## wurtzite AlN in P63mc, #186, tantalum substitutional on aluminum, charge -1, spin 3/2, about Cs symmetry, nucleus: Al with 4 N at 1.85 to 1.92 Å, 2.93 Å from the atom with the most spin, mean of 2 alike
r²SCAN on HSE06 geometries results
remark: sensitive to the k-mesh; the isotropic part lacks core polarization
isotropic component of the aluminum-27 hyperfine interaction: 7.86 MHz
b(²⁷Al) = (A_∥ − A_iso)/2: -0.35 MHz